Simulation summary

compound	symmetry	system	theory	result
PdIr	R-3m	+1.2% biaxial strain in the (0001) plane	PBEsol	unit-cell parameter a 2.758 Å; lattice parameter c 26.41 Å; crystallographic density Dx 17.11 g/cm³; mean distance to the closest neighbouring atom 2.690 Å; shortest center-to-vertex distance in the Pd coordination polyhedron 2.727 Å; d_max from Pd to its first coordination shell 2.758 Å
Ru2Ni2Cu	C2/m	-1.6% biaxial strain in the (100) plane	PBEsol	unit-cell parameter a 8.565 Å; lattice constant b 2.540 Å; lattice parameter c 6.147 Å; crystallographic density Dx 10.87 g/cm³; mean distance to the closest neighbouring atom 2.473 Å; shortest center-to-vertex distance in the Ni coordination polyhedron 2.439 Å